tetragonal RhRb₂F₅ in P4/mmm, #123 by r²SCAN → shortest Rh–F distance 1.97 angstrom, shortest Rb–F distance 2.97 angstrom
C14H10IN3O2 in P-1 by r2SCAN+rVV10 → shortest C–H distance 1.08 angstrom, shortest O–N distance 1.23 angstrom, shortest C–N distance 1.29 angstrom, shortest C–C bond length 1.38 angstrom, shortest C–I distance 2.11 angstrom
tetragonal Ga₅RhHf in P4/mmm, #123 by r²SCAN → shortest Rh–Ga distance 2.51 angstrom, shortest Ga–Ga bond length 2.73 angstrom, shortest Hf–Ga distance 2.86 angstrom
rhombohedral PtPdIrRh in R3m, #160 by r²SCAN → shortest Rh–Ir distance 2.64 angstrom, shortest Pd–Pd bond length 2.73 angstrom, shortest Pt–Pt bond length 2.73 angstrom
KMnPuBr6 in P-31c by r2SCAN+U → shortest Mn–Br distance 2.72 angstrom, shortest Pu–Br distance 2.89 angstrom, shortest K–Br distance 3.30 angstrom
orthorhombic AuRb₂H in Cmcm, #63 by r2SCAN+rVV10 → shortest Rb–H distance 2.87 angstrom, shortest Au–Au bond length 2.88 angstrom
Fe5Si3O12 in Cc by r2SCAN+U → shortest Si–O distance 1.64 angstrom, shortest Fe–O distance 1.99 angstrom
Ag4NiF6 in P4/mnc by r2SCAN+U → shortest Ni–F distance 1.98 angstrom, shortest Ag–F distance 2.46 angstrom